First-principles data

Al4PAsBiSb [Pm, no. 6] | r2SCAN meta-GGA | a-axis length 7.234 angstrom | unit cell dimension b 4.181 angstrom | c-axis lattice parameter 13.93 angstrom | crystal density 4.357 g/cm³ | mean NN distance 2.494 angstrom | β angle of the conventional unit cell 100.0 °
Sb4STe5 [C2/m, no. 12], two-dimensional structure, layer number N = 1 | DFT-LDA | ionisation energy 5.06 eV